First-principles data

* Ag5 Au4 In1(100) slab (C2/m), film thickness 7.2 Å: r2SCAN ⟨d<sub>NN</sub>⟩ 2.819 Å, film thickness (nucleus to nucleus) 5.730 Å, shortest interatomic contact 2.773 Å
* Fr2 I4 Sn1(100) slab (I4/mmm), film thickness 9.2 Å: HSE06 ⟨d<sub>NN</sub>⟩ 3.342 Å, film thickness (nucleus to nucleus) 6.389 Å, shortest interatomic contact 3.008 Å
* YNi2Ga, (11-20) film, about 12 Å thick (on the ordered crystal's own axes), with Al for the outermost Ga: PBEsol ⟨d<sub>NN</sub>⟩ 2.468 Å, out-of-plane distance between the outermost atoms 10.26 Å, nearest-neighbor distance between a substituted site and the rest of the film 2.418 Å
* SrMoF6 (Fm-3m), (110) surface, 9.2 Å film: r2SCAN ⟨d<sub>NN</sub>⟩ 2.001 Å, film thickness (nucleus to nucleus) 8.774 Å, shortest interatomic contact 1.863 Å